Calculated properties

compound, system, theory, remark, result
amorphous In-Ga-Zn oxide (In:Ga:Zn = 1:3:6), "Zn atom (bonded to 4 O; 3.77 Å from the defect) at an O vacancy holding one H (charge +1; as H on metal; the missing O was bonded to 1 In, 1 Ga and 2 Zn; nearest metals Ga at 1.9 Å, Zn at 2.0 Å, Zn at 2.4 Å, In at 2.8 Å and Zn at 3.6 Å)", r2SCAN, such values missed their lab check; a learned potential made the glass, quadrupole coupling C_Q of ⁶⁷Zn -15.6 MHz; field-gradient asymmetry η 0.71
amorphous InGaZnO4 (a-InGaZnO4), "Zn atom (bonded to 6 O at 1.99 to 2.27 Å), defect-free, quenched sample 2", LAK on r²SCAN geometries, "such values missed their lab check; a learned potential made the glass; the sign means little, as η is near 1", quadrupole coupling C_Q of ⁶⁷Zn 3.1 MHz